Calculated properties

At the r2SCAN+rVV10 on rescaled rev-vdW-DF2 geometries level, the B adsorbate on a stepped Ir(211) slab (boron in the energetically favored site, area density 1.4 nm⁻²) (remark: the same calculation in rev-vdW-DF2 missed its lab check on pure metals) shows a boron adsorption energy ΔE_ads referenced to BH3(g) − 3/2 H2(g) (negative values are exothermic) of -2.28 eV.
At the harmonic transition-state theory on optB88-vdW//rev-vdW-DF2 level, Cl scission step SiCl2OC(CH3)(CHC(CH3)(O))* → SiClOC(CH3)(CHC(CH3)(O))* + Cl* on the Co/Si termination of CoSi2(110) (remark: the same calculation in rev-vdW-DF2 missed its lab check on barriers) shows a log10 of the forward rate coefficient in s⁻¹ at 200 °C of 10.2, a log10 of the forward rate coefficient in s⁻¹ at 300 °C of 10.6, a log10 of the forward rate coefficient in s⁻¹ at 400 °C of 10.9 and a log10 of the reverse rate constant in s⁻¹ at 300 °C, per site at unit coverages of 10.3.
At the HSE06 on r2SCAN+rVV10 geometries level, rock-salt ZnO with 4.17% Sn substitution and 4.17% compensating cation vacancies (both per cation site) (no applied stress, one SQS realization with cell contents Zn44Sn2O48) (remark: this method missed its lab check) shows a computed band gap (counting any defect levels) of 2.73 eV.
At the HSE06 on r2SCAN geometries level, a Ga atom (bonded to 4 O; 3.91 Å from the defect) at interstitial H (charge -1; as a hydroxyl; nearest metals Ga at 2.4 Å, Zn at 2.4 Å, Zn at 2.5 Å, Ga at 3.0 Å and Ga at 3.4 Å) in amorphous Ga-Zn oxide (Ga:Zn = 2:1) (remark: such values missed their lab check; a learned potential made the glass; metals trap two of the electrons; includes a lasting rearrangement of the glass) shows a ⁷¹Ga C_Q of -14.0 MHz.
At the r2SCAN on HSE06 geometries level, gallium on the silicon site adjacent to boron on the silicon site in 4H-SiC (P63mc) (4H polytype, charge -1, spin 1/2, on the hexagonal site of Si and the hexagonal site of Si, about C1 symmetry, nucleus: C with 1 B at 1.67 Å, 2 Si at 1.89 Å and 1 Ga at 2.15 Å, with the most spin) shows a Voronoi spin population of the atom of 0.342 electrons.
At the r²SCAN level, tungsten on the gallium site in β-Ga2O3 (C2/m) (octahedral Ga site, charge state +2, 1 unpaired electron) shows a dNN(W–O) of 1.91 angstrom, a bond-stretching force constant k between W and its nearest O neighbor of 12.2 eV/Å², a distance from W to each of its 2nd to 3rd closest O neighbors of 1.94 angstrom, a W–O stretching force constant for the 2nd to 3rd nearest O atoms of 14.3 eV/Å², a distance between W and its 4th closest O neighbour of 1.95 angstrom and a bond-stretching force constant k between W and its 4th closest O atom of 9.7 eV/Å².
According to PBEsol, C diffusion along the coincidence interface of Ir(111) with N-terminated WC-type TaN(0001) (near-coincidence 16:13 cell, rotated through 13.9°, TaN layer under 2.7% and 2.7% in-plane strain) (remark: the same calculation in r2SCAN missed its lab check; an idealized interface) has an Em(C_i) along [-101] of 1.22 eV and an Em(C_i) along [1-21] of 1.22 eV.
At the PBEsol on r2SCAN geometries level, rhodium impurity atoms dissolved in RuTi (Pm-3m) (chemical potentials bounded by the elemental phases or spontaneous vacancy formation, competing compounds not considered) (remark: the same calculation in r2SCAN missed its lab check; this route is in doubt) shows an equilibrium activation energy for diffusion by the Ru vacancy mechanism, relative to its most stable site (Ru-rich limit) of 6.83 eV, a Q (V_Ti mechanism, equilibrium, Ru-rich, from the most stable site) of 5.86 eV, a Q (V_Ru mechanism, equilibrium, Ti-rich, from the most stable site) of 5.32 eV and an equilibrium activation energy for diffusion by the Ti vacancy mechanism, relative to its most stable site (Ti-rich limit) of 10.38 eV.
According to transition-state theory on r2SCAN+rVV10, the reaction Si-N + H2 → Si-H + H-N of one molecule with one Si-N bond in hydrogenated amorphous SiCN with 21 atomic percent hydrogen (simulated as Si46N32C26H28) (at one 1.84 Å bond picked for a low product, with the attacked Si bonded to 1 N and 3 C, and the leaving N to 3 Si at angles of 84° and 132° to the bond) (remark: not checked against measurements; the glass is a bond-switching model; this glass's gap and easiest reactions may be those of defects; no tunnelling or back reaction) has a log10 rate coefficient (s⁻¹, molecule already at the bond, 400 °C) of 0.0, a base-10 logarithm of the per-bond reaction rate in s⁻¹ under equilibrium with the gas phase (p = 1 bar, T = 400 °C) of -3.0, a log10 rate coefficient (s⁻¹, molecule already at the bond, 900 °C) of 4.1 and a base-10 logarithm of the per-bond reaction rate in s⁻¹ under equilibrium with the gas phase (p = 1 bar, T = 900 °C) of 1.2.
According to PBEsol ΔSCF on r2SCAN+rVV10 geometries, a C atom (in C8H24GeO2SbSi2; bonded to 3 H and O; one of 2 alike) of the adsorbed product of the step O-Ge(OMe)3* + Sb(SiMe3)3 → O-Ge(OMe)2(Sb(SiMe3)2)* + SiMe3(OMe) (earlier: Ge(OMe)4 binds at O-H and loses OMe as MeOH) on hydroxylated α-cristobalite SiO2(101) (single silanols, 4.9 OH/nm²) (0.61 nm⁻² coverage) (remark: not checked against measurements; the product may have lower forms; less sure, as electrons probably drifted into a level that the hole pulls down) has a core-level C 1s binding-energy shift (relative to C bonded to 3 H and O in gaseous Ge(OMe)4) of -0.29 eV.
At the harmonic transition-state theory on rev-vdW-DF2 level, the reaction Ru(acac)2(CO)2* → Ru(acac)(CO)2* + acac* on Al-terminated RuAl(100) precovered with 2.5 CH3 per nm² (1.61 nm² cell, acac: acetylacetonate) (remark: this method missed its lab check on clean surfaces' barriers; any barrier to entering the layer is left out; may be too fast, as any rise to the separated fragments isn't counted) shows a common logarithm of the reaction probability per surface collision from the gas phase at 300 °C, layer blocking not included of 0.0.
At the transition-state theory on rev-vdW-DF2//r2SCAN+rVV10 level, the etch step *Zn + *OH + HF(g) + H2O(g) → *Zn-F + H2O(g) + H2O(g) (HF turning OH into H2O, with H2O as the proton's relay) on hydroxylated wurtzite ZnO(10-10), with 3.0 terminal OH, 3.0 bridging OH and 3.0 H2O per nm² (1.34 nm² surface cell) (remark: not checked against measurements; the products lie above the transition state) shows a log10 of the rate constant in s⁻¹ for reaction from the adsorbed state at 25 °C of 8.9, a log10 of the rate constant in s⁻¹ for reaction from the adsorbed state at 250 °C of 10.7 and a log10 of the rate constant in s⁻¹ for reaction from the adsorbed state at 600 °C of 11.7.
According to HISS, mercury on the magnesium site in MgO (total spin moment of 0 μB in the 0 charge state and 1 μB in the -1 charge state) (remark: such values missed their lab check) has a vertical photoionization energy for electron emission from charge state -1 of 2.70 eV and a vertical emission energy for recombination of a valence band hole with the defect in charge state -1 of 5.11 eV.
At the r²SCAN level, an O atom (bonded to 3 In and 1 Ga; 2.54 Å from the defect) at an O vacancy holding two H (charge 0; as two H on metals; the missing O was bonded to 4 In; nearest metals In at 2.1 Å, In at 2.2 Å, In at 2.4 Å, In at 2.6 Å and In at 3.8 Å) in a-InGaZnO (In:Ga:Zn = 3:1:1) (remark: not checked against measurements; a learned potential made the glass; the structure isn't a minimum in HSE06; with the core hole its sign may differ) shows an O 1s BE shift (initial state only) vs. mean O BE of the defect-free film of 0.59 eV and an initial-state contribution to the O 1s binding energy shift, referenced to the same atom with no defect present of -0.04 eV.
According to HSE06, polar orthorhombic (Pca21) ZrO2 with Ba on 6.25% of the cation sites and Ta on 12.5% of the cation sites (stress-free, one quasi-random Zr26Ta4Ba2O64 cell, single domain, axis 1 the long one and 3 along the polarization as counted from fluorite) (remark: not checked against measurements) has a second-order elastic constant C44 of 80 GPa, a second-order elastic constant C55 of 57 GPa and a second-order elastic constant C66 of 95 GPa.
At the optB88-vdW//rev-vdW-DF2 level, the reaction AlH3(N(CH3)3)* → AlH2(N(CH3)3)* + H* on Al-terminated Al3Ta(110) precovered with 7.2 CH3 per nm² (surface cell area 1.4 nm²) (remark: the same calculation in rev-vdW-DF2 missed its lab check on clean surfaces' barriers; an adsorbed state may be short-lived; the layer has a lower arrangement that the search missed; only an estimate, as no saddle converged) shows a reaction barrier measured from the adsorbed reactant of 0.13 eV.
According to r2SCAN+rVV10, an m-ZrO2 (-111) slab in vacuum (P21/c, 6 cation layers) (clean surfaces, 2 Sc substituting for Zr and 1 O vacancy per 44 Å² cell, dopants in the surface cation layer) (remark: not checked against measurements; the k-mesh can miss a band edge) has an ionization potential (IP) at the face nearest the dopants of 6.12 eV, a VBM depth below the far-side vacuum level of 6.85 eV, an electron affinity (EA) at the face closest to the dopants of 2.22 eV, an electron affinity of the far surface of 2.94 eV and a computed band gap (counting any surface states) of 3.90 eV.
At the r2SCAN ΔSCF on r2SCAN+rVV10 geometries level, a surface N atom (bonded to 2 Si, and to Al of the adsorbate; 0.3 Å below the adsorbate-free surface's top heavy atom) beside intact adsorbed AlMe2(OiPr) on bare β-Si3N4(0001) (coverage 0.67 per nm²) (remark: its lab check passed, but had no case like this; the surface is metastable, as it has a lower form; at best metastable, as a reacted form is lower) shows a N 1s BE (vs. E_vac of the adsorbate-free surface, one-point calibration to experiment) of 402.74 eV, a nitrogen 1s core-electron binding energy shift (ΔCEBE) from the same level in the substrate of 0.10 eV, a N 1s initial-state shift vs. the substrate line of -0.04 eV and a screening component of the substrate-referenced nitrogen 1s binding-energy shift of 0.14 eV.
At the r²SCAN level, a Zn atom (bonded to 4 O; 3.57 Å from the defect) at an O vacancy holding one H (charge -1; as H on metal; the missing O was bonded to 1 In, 1 Ga and 2 Zn; nearest metals In at 2.0 Å, Zn at 2.0 Å, Zn at 2.1 Å, Ga at 2.2 Å and Zn at 3.4 Å) in amorphous In-Ga-Zn oxide (In:Ga:Zn = 1:1:2) (remark: such values missed their lab check; a learned potential made the glass; metals trap two of the electrons, and in HSE06 such forms are almost never as stable as charge +1) shows a C_Q(⁶⁷Zn) of -19.7 MHz and a quadrupolar asymmetry parameter ηQ of 0.85.
According to PBE0-D4//rev-vdW-DF2, solid Cr(C6H9)(C5H5)(CO)2 (C6H9 has SMILES C1=CCCC[CH-]1) (crystalline molecular solid, P21/c symmetry, primitive-cell Z = 4) (remark: the same calculation in rev-vdW-DF2 missed its lab check on differences between like compounds) has a static sublimation energy without vibrational contributions of 91.2 kJ/mol, a ΔH_subl at T = 298 K of 85.9 kJ/mol and a van der Waals (D4) contribution to the static-lattice sublimation energy of 97.1 kJ/mol.
At the one-shot HSE06 on r2SCAN+rVV10 orbitals and geometries level, a substrate-free HfO2 film 6 cation layers thick, cut parallel to the (010) plane of the non-polar Pbcn crystal (indices for (a, b, c) = (4.9, 5.7, 5.2) Å, 1 H2O(ads) per 25 Å² on each side) (remark: not checked against measurements; it may have no barrier to the lower form; only metastable) shows an E_rel w.r.t. monoclinic P21/c bulk and H2O(g) at 0 K of 236.6 meV per cation.
According to r2SCAN with semicore states, an O atom (bonded to 2 In and 1 Ga at 1.82 to 2.17 Å) in amorphous In-Ga oxide (In:Ga = 2:1) (defect-free, quenched sample 8) (remark: such values missed their lab check; a learned potential made the glass) has an oxygen-17 quadrupolar coupling C_Q of 3.39 MHz.
At the harmonic transition-state theory on rev-vdW-DF2 level, loss of H from adsorbed AlH(N(CH3)2) to adsorbed Al(N(CH3)2) plus adsorbed H on NiAl(100) (Al termination) (remark: this method missed its lab check on barriers) shows a log10 of the forward rate coefficient in s⁻¹ at 200 °C of 10.1, a log10 of the forward rate coefficient in s⁻¹ at 300 °C of 10.7, a log10 of the forward rate coefficient in s⁻¹ at 400 °C of 11.1 and a log10 of the reverse rate constant in s⁻¹ at 300 °C, per site at unit coverages of 9.2.
According to PBEsol on HSE06 geometries, an O vacancy (charge 0; 0.1 Å into the amorphous Al2O3 from the interface; nearest its centre are Zn at 1.2 Å, Al at 1.9 Å and Al at 2.3 Å) in a stack of a-Al2O3-coated a-InGaZn4O7 (remark: atoms' shifts narrowly missed their lab check; one small model of the interface; includes a wider rearrangement of the stack) has an initial-state Zn 2p binding energy shift due to the defect, for a single atom 1.2 Å from the defect centre of 0.87 eV, an initial-state Al 2p binding energy shift due to the defect, for a single atom 1.9 Å from the defect centre of 0.28 eV, an initial-state Al 2p binding energy shift due to the defect, for a single atom 2.3 Å from the defect centre of -0.11 eV, an initial-state Zn 2p binding energy shift due to the defect, for a single atom 2.3 Å from the defect centre of 0.54 eV, an initial-state O 1s binding energy shift due to the defect, for a single atom 2.4 Å from the defect centre of -0.28 eV and an initial-state O 1s binding energy shift due to the defect, for a single atom 2.5 Å from the defect centre of 0.19 eV.